First-principles data

[r2SCAN+rVV10 + transition-state theory with a kT/h prefactor] O-vacancy defect near the interface of an amorphous SiO₂ film on amorphous InGaZnO₄, 6.3 Å into the amorphous InGaZnO4 from interface 2, total charge 0, reaction: the O vacancy + H2 → 2 H on its cations (remark: one path at one site in one model; the products have a lower arrangement; not checked against measurements): common logarithm of the zero-point-corrected back-reaction rate in s⁻¹ at 125 °C = 5.2, common logarithm of the zero-point-corrected back-reaction rate in s⁻¹ at 400 °C = 8.6
[HSE06 + transition-state theory with a kT/h prefactor] an N vacancy near the interface of Si3N4 on the polar faces of GaN, 3.9 Å into the GaN from interface 1, the Ga face, (0001), of GaN against Si3N4, total charge +1, reaction: the N vacancy + H2 → 2 H on its cations (remark: one path at one site in one model; not checked against measurements): common logarithm of the zero-point-corrected back-reaction rate in s⁻¹ at 125 °C = -14.1, common logarithm of the zero-point-corrected back-reaction rate in s⁻¹ at 400 °C = -2.8
[HISS + transition-state theory with a kT/h prefactor] Si dangling bond (back-bonded to two Ge and one O) near the HfO₂/SiO₂/Si₀.₇₅Ge₀.₂₅(001) interface with Si₀.₇₅Ge₀.₂₅ strained to Si, 0.4 Å into the Si0.75Ge0.25 from interface 4, the lower (001) face of Si0.75Ge0.25 against SiO2, total charge 0, reaction: Si-F + H2O → Si-OH + HF (remark: one path at one site in one model; not checked against measurements): common logarithm of the zero-point-corrected back-reaction rate in s⁻¹ at 125 °C = 8.8, common logarithm of the zero-point-corrected back-reaction rate in s⁻¹ at 400 °C = 10.7
[r2SCAN + transition-state theory with a kT/h prefactor] O-vacancy defect near the interface of an amorphous HfO₂ film on amorphous In₂O₃, 0.5 Å into the amorphous In2O3 from interface 2, total charge +1, reaction: H in the O vacancy → the vacancy + H on a nearby anion (remark: one path at one site in one model; the products have a lower arrangement; not checked against measurements): common logarithm of the zero-point-corrected back-reaction rate in s⁻¹ at 125 °C = 7.2, common logarithm of the zero-point-corrected back-reaction rate in s⁻¹ at 400 °C = 9.8
[RPBE + transition-state theory with a kT/h prefactor] a Si dangling bond (backed by two Si and one O) near the interface of SiO2 on Si(001), 1.2 Å into the Si from interface 1, total charge 0, reaction: Si• + H2S → Si-SH + H (remark: one path at one site in one model; the bonds that change differ from those named; the released atom ends up bonded, not free; not checked against measurements): common logarithm of the zero-point-corrected back-reaction rate in s⁻¹ at 125 °C = 5.6, common logarithm of the zero-point-corrected back-reaction rate in s⁻¹ at 400 °C = 8.8
[r2SCAN + transition-state theory with a kT/h prefactor] regular Si-Si bond near the interface of SiO2 on relaxed Si0.25Ge0.75(001), 0.7 Å into the Si0.25Ge0.75 from interface 2, total charge +1, reaction: Si-H-Si → Si-Si + H on a nearby anion (remark: one path at one site in one model; the products have a lower arrangement; not checked against measurements): common logarithm of the zero-point-corrected back-reaction rate in s⁻¹ at 125 °C = -1.2, common logarithm of the zero-point-corrected back-reaction rate in s⁻¹ at 400 °C = 4.8
[r2SCAN + transition-state theory with a kT/h prefactor] regular O site near the interface between amorphous InGaZn₄O₇ and amorphous Al₂O₃ on top of it, 3.0 Å into the amorphous Al2O3 from interface 2, total charge +1, reaction: O-H → H on another O, sought towards the channel's middle (remark: one path at one site in one model; not checked against measurements): common logarithm of the zero-point-corrected back-reaction rate in s⁻¹ at 125 °C = 2.8, common logarithm of the zero-point-corrected back-reaction rate in s⁻¹ at 400 °C = 7.2
[r2SCAN+rVV10 + transition-state theory with a kT/h prefactor] near-interface regular Ga–O bond, a-HfO₂ on a-InGaZn₄O₇, 2.1 Å into the amorphous InGaZn4O7 from interface 1, total charge 0, reaction: Ga-O + H2 → Ga-H + H-O (remark: one path at one site in one model; the products have a lower arrangement; not checked against measurements): common logarithm of the zero-point-corrected back-reaction rate in s⁻¹ at 125 °C = 10.5, common logarithm of the zero-point-corrected back-reaction rate in s⁻¹ at 400 °C = 11.7
[HSE06 + transition-state theory with a kT/h prefactor] an N vacancy near the interface of Al2O3 on GaN(0001), 6.2 Å into the GaN from interface 2, the N face, (000-1), of GaN against Al2O3, total charge +1, reaction: the N vacancy + H2 → 2 H on its cations (remark: one path at one site in one model; not checked against measurements): common logarithm of the zero-point-corrected back-reaction rate in s⁻¹ at 125 °C = -12.6, common logarithm of the zero-point-corrected back-reaction rate in s⁻¹ at 400 °C = -1.9
[HSE06 + transition-state theory with a kT/h prefactor] N vacancy near the Si₃N₄/Al₀.₂₅Ga₀.₇₅N interface, polar faces of Al₀.₂₅Ga₀.₇₅N, 1.4 Å into the Al0.25Ga0.75N from interface 1, the metal face, (0001), of Al0.25Ga0.75N against Si3N4, total charge +2, reaction: H in the N vacancy → the vacancy + H on a nearby anion (remark: one path at one site in one model; the products have a lower arrangement; not checked against measurements): common logarithm of the zero-point-corrected back-reaction rate in s⁻¹ at 125 °C = -0.5, common logarithm of the zero-point-corrected back-reaction rate in s⁻¹ at 400 °C = 5.2
[r2SCAN + transition-state theory with a kT/h prefactor] threefold-coordinated C atom (Si_3≡C•) near the interface of SiO₂ on polar 4H-SiC faces, 0.8 Å into the 4H-SiC from interface 2, the C face, (000-1), of 4H-SiC against SiO2, total charge +1, reaction: among the atoms of C-H + H in a bond of the channel, a step that breaks C-H and Si-H and forms C-H and C-Si (remark: one path at one site in one model; a more direct path may be much lower; the products have a lower arrangement; the same calculation in HSE06 missed its lab check): common logarithm of the zero-point-corrected back-reaction rate in s⁻¹ at 125 °C = 3.4, common logarithm of the zero-point-corrected back-reaction rate in s⁻¹ at 400 °C = 7.5
[r2SCAN + transition-state theory with a kT/h prefactor] near-interface N vacancy in SiO₂/GaN(11̄00), 0.5 Å into the GaN from interface 1, total charge +1, reaction: the N vacancy + H2 → 2 H on its cations (remark: one path at one site in one model; not checked against measurements): common logarithm of the zero-point-corrected back-reaction rate in s⁻¹ at 125 °C = -10.7, common logarithm of the zero-point-corrected back-reaction rate in s⁻¹ at 400 °C = -0.8